Calculated properties

crystal  case  functional  remark  net growth per cycle (GPC) of Ru at 100 °C [atoms/nm²]  net growth per cycle (GPC) of Ru at 200 °C [atoms/nm²]  net growth per cycle (GPC) of Ru at 300 °C [atoms/nm²]  net growth per cycle (GPC) of Ru at 400 °C [atoms/nm²]
RuH₂(PF₃)₄ + NH₃ + H₂ thermal ALD of Ru on an Ru(0001) substrate, reactants dosed in the order listed  doses: 10 Pa for 2 s then 100 Pa for 10 s then 100 Pa for 10 s, with 5 s purges  a mean-field microkinetic model on RPBE//rev-vdW-DF2 (worse than guessing on published processes)  this model missed its lab check; no growth of Ru; that may be false, as this functional puts deposition too far uphill  0.00  0.00  0.00  0.00